Computed values

ScPt2In (Fm-3m), r2SCAN-optimized geometry by HSE (remark: the lattice has imaginary phonons at 295 K in one or more functionals) → Sharvin conductance per unit area through the (001) plane 0.688 ×10¹⁵ S/m², Sharvin conductance per unit area through the (110) plane 0.755 ×10¹⁵ S/m², Sharvin conductance per unit area through the (111) plane 0.800 ×10¹⁵ S/m²
PtTe2 (P-3m1), r2SCAN-optimized geometry by r²SCAN (remark: without dispersion, so weakly bound layers or chains may lie too far apart) → Sharvin conductance per unit area through the (0001) plane 0.331 ×10¹⁵ S/m², Sharvin conductance per unit area through the (10-10) plane 0.306 ×10¹⁵ S/m², Sharvin conductance per unit area through the (11-20) plane 0.310 ×10¹⁵ S/m², Sharvin conductance per unit area through the (10-11) plane 0.311 ×10¹⁵ S/m²
ScRhGe (Pnma), r²SCAN meta-GGA geometry, axes labelled c, a, b from longest to shortest by GGA-PBEsol → Sharvin conductance per unit area through the (001) plane 0.250 ×10¹⁵ S/m², Sharvin conductance per unit area through the (100) plane 0.240 ×10¹⁵ S/m², Sharvin conductance per unit area through the (010) plane 0.332 ×10¹⁵ S/m², Sharvin conductance per unit area through the (110) plane 0.311 ×10¹⁵ S/m², Sharvin conductance per unit area through the (101) plane 0.264 ×10¹⁵ S/m², Sharvin conductance per unit area through the (011) plane 0.330 ×10¹⁵ S/m²
LuPd2Sn (Fm-3m), r2SCAN-optimized geometry by GGA-PBEsol → Sharvin conductance per unit area through the (001) plane 0.518 ×10¹⁵ S/m², Sharvin conductance per unit area through the (110) plane 0.546 ×10¹⁵ S/m², Sharvin conductance per unit area through the (111) plane 0.559 ×10¹⁵ S/m²